Simulation summary

Formula	Space group	Functional	Remark	Formation energy [eV atom⁻¹]
orthorhombic Ge₄NbTi₂Zr₃	Amm2	MS1	doubtful: it includes the strain energy of another functional's geometry	-0.79